DFT results

formula  symmetry  case  theory  remark  result
α-quartz SiO2  P3221  C on O's site next to interstitial Na, charge -1, atom: Na with 5 O at 2.14 to 2.61 Å and 1 Si at 2.74 Å, part of the defect  HSE06 ΔSCF on r²SCAN geometries  such values missed their lab check, which had only other elements  Na 1s core-level binding energy shift relative to interstitial Na in charge state +1 -2.61 eV
wurtzite ZnO  -  complex of a Si-for-Zn substitution and a Na-for-Zn substitution, charge +1, atom: Na with 4 O at 2.16 to 2.26 Å, part of the defect  HSE06 ΔSCF on r²SCAN geometries  such values missed their lab check, which had only other elements  ΔE_B(Na 1s) relative to Na_Zn (q = -1) 1.10 eV